r²SCAN+rVV10 predicts that a two-dimensional crystal of Nb1 S4 W1 [Cm] (1-layer slab) has a work function φ of 6.1 eV.
DFT-r2SCAN predicts that the (100) facet of ordered RuP0.5Sb0.5 [Pmn21] (film thickness 7.9 Å) has a work function φ of 4.8 eV.
DFT (LDA) predicts that sulfur on the chlorine site (SCl) in a sheet of Cl1 Y1 (S doping level: 5.56%) (remark: doubtful) has a work function φ of 4.8 eV.
DFT-PBE gives the (110) surface of W2MoGe2Si4 [Imm2] (9.3 Å film) a work function φ of 4.6 eV.